First-principles data

crystal & symmetry & case & method & remark & result \\
\hline
BN (boron nitride) & - & 2D slab, biaxially strained in plane by +1% & GGA-PBE & without LO-TO splitting & highest phonon wavenumber at q = 0 (without LO–TO splitting) 1291 cm^-1 \\
ordered MgTe0.75S0.25 & Cm, No. 8 & - & r²SCAN+rVV10 & - & direction-averaged hole mass m_h (harmonic mean) 0.549 m₀ \\